DFT results

According to DFT (LDA), orthorhombic In₂AlAsSb₂ (Imm2, No. 44) has a lowest zone-center optical phonon frequency (negative if imaginary) of 38.12 cm⁻¹. At the GFN1-xTB (tight binding) level, monoclinic ordered Sn₀.₁₂₅Ge₀.₈₇₅ (Cm, No. 8) shows a mean atomic volume of 25.2 Å^3/atom. According to PET-OMat-S+D3(BJ) (machine-learned potential), rhombohedral NaInS₂ (sodium indium sulfide) (R3̄m, No. 166) (under biaxial strain of +1.2% in the (0001) plane) has a ΔE vs. the undeformed cell of 2.240 meV per atom and an avg. in-plane stress (+ = tension) of 1.438 GPa. According to DFT-PBEsol, Cs2PbO3 (Cmc21) (at 4 GPa) has a lowest zone-center optical phonon frequency (negative if imaginary) of 44.78 cm⁻¹, an orientationally averaged electronic relative permittivity εr,∞ of 4.212 and a direction-averaged n(0) of 2.052. At the DFT (LDA) level, trigonal HfSnS₄ (hafnium tin sulfide) (P3̄m1, No. 164) (under biaxial strain of +1.2% in the (0001) plane) shows a mean atomic volume of 21.5 Å^3/atom. At the WC level, tetragonal MgLa₂GeO₆ (P4/mmm, No. 123) shows a calculated minimum vertical band gap of 2.985 eV. At the DFT-PBEsol level, orthorhombic Mg₂SnTe₃ (magnesium tin telluride) (Immm, No. 71) shows a ρ of 5.484 g/cm^3, an average distance from each atom to its closest neighbor of 2.976 Å, a lattice constant a of 4.279 Å, a lattice constant b of 6.084 Å, a cell parameter along the c axis of 12.80 Å and an average distance from the Te site to its 6 nearest neighbors of 3.029 Å. At the r2SCANh level, rhombohedral SrFe₂HfO₆ (strontium iron hafnium oxide) (R3, No. 146) (under biaxial strain of +3% in the (0001) plane) shows a magnetic moment of 0.00 μB/atom. According to DFT-PBE, HfMoN2 (P-6m2) has a N(E) within ~0.2 eV of EF of 0.443 states/eV per atom and a mean carrier speed at the Fermi energy of 4.558 10⁵ m/s. According to DFT (LDA), monoclinic LiAlI₄ (lithium aluminum iodide) (P2₁/m, No. 11) has a calculated energy band gap of 1.31 eV. At the HSEsol level, Bi2O2Se (I4/mmm) shows a calculated energy band gap of 1.08 eV. At the DFT-PBE level, monoclinic Sc₃In₂Al₃N₈ (scandium indium aluminum nitride) (Cm, No. 8) shows a mean atomic volume of 10.9 Å^3/atom. At the PET-MAD-S 1.6 (machine-learned potential) level, trigonal In₂AlP₂As (P3m1, No. 156) shows a bulk modulus K of 66 GPa. At the PET-OMat-S (machine-learned potential) level, cubic Zr₄Co₇Ge₆ (zirconium cobalt germanide) (Im3̄m, No. 229) (under biaxial strain of -1.6% in the (001) plane) shows a ΔE vs. the undeformed cell of 7.332 meV per atom and an avg. in-plane stress (+ = tension) of -5.131 GPa. According to DFT-PBEsol, rhombohedral RuIrSi₄ (ruthenium iridium silicide) (R3̄m, No. 166) has a lattice constant a of 3.828 Å, a cell parameter along the c axis of 21.22 Å, a ρ of 7.505 g/cm^3 and an average distance from each atom to its closest neighbor of 2.453 Å. At the DFT-PBE level, B2 CoAl (Pm-3m) (remark: without LO-TO splitting) shows a top zone-centre optical mode of 327 cm⁻¹.